| Formula | Symmetry | Method | Remark | Bulk over shear modulus | Longitudinal sound speed [km/s] | Transverse sound speed [km/s] | Mean sound speed [km/s] | Debye temperature [K] | Minimum lattice thermal conductivity [W/(m K)] |
|---|---|---|---|---|---|---|---|---|---|
| orthorhombic Sr₂GaSnS₅ | Cmc2₁ | r2SCAN | metallic, and in good metals electrons carry most of the heat | 2.32 | 4.29 | 2.24 | 2.51 | 259 | 0.59 |